Computed values

compound & space group & system & method & remark & enthalpy of formation [eV per atom] \\
\hline
Nowotny–Juza LiZnAs & - & - & SevenNet-l3i5 (machine-learned potential) & - & -0.53 \\
orthorhombic Cd2SSe & Pmc2_1 & ordered Pmc21 structure with 25% unlike-atom pairs & SCAN & doubtful: it includes the strain energy of another functional's geometry & -0.72 \\